First-principles data

| compound | functional | remark | result |
|---|---|---|---|
| Si$_{0.03125}$Ge$_{0.96875}$/In$_{0.5625}$Ga$_{0.4375}$P heterostructure, (110) orientation, at the in-plane lattice constant of GaAs | HSE06+SOC | this method failed a lab check: barrier for electrons | electron barrier from the first layer into the second 0.182 eV |
| In0.25Al0.0625Ga0.6875As/In0.4375Ga0.5625P on GaAs(110) | HSE06+SOC | - | electron barrier from the first layer into the second 0.287 eV; hole barrier from the first layer into the second 0.575 eV; calculated first layer's gap 1.079 eV; calculated second layer's gap 1.942 eV |
| GaAs/Al$_{0.5625}$Ga$_{0.4375}$As$_{0.3125}$P$_{0.6875}$ heterostructure, (001) orientation, at the in-plane lattice constant of GaAs | HSE06+SOC | - | electron barrier from the first layer into the second 0.011 eV; hole barrier from the first layer into the second 0.515 eV; calculated first layer's gap 1.304 eV; calculated second layer's gap 1.830 eV |
| Al$_{0.125}$Ga$_{0.875}$Sb/In$_{0.4375}$Al$_{0.5625}$P$_{0.3125}$Sb$_{0.6875}$ heterostructure, (110) orientation, at the in-plane lattice constant of In$_{0.875}$Ga$_{0.125}$As | HSE06+SOC | - | electron barrier from the first layer into the second 0.123 eV; hole barrier from the first layer into the second 0.358 eV; calculated first layer's gap 0.729 eV; calculated second layer's gap 1.210 eV |